compound; case; theory; remark; average length of the bonds to hafnium [Å]; minimum first-shell bond length R_min of Hf [Å]; effective coordination number of Hf; maximum Hf displacement from the ideal position [Å]; maximum O displacement from the ideal position [Å]
Hf-site co-substituted SrHfO3 perovskite (1 Zn + 2 Ta, 8-f.u. cell); lowest arrangement found, stress-free, space group P-1; r2SCAN+rVV10; not checked against measurements; 2.074; 2.042; 6; 0.00; 0.47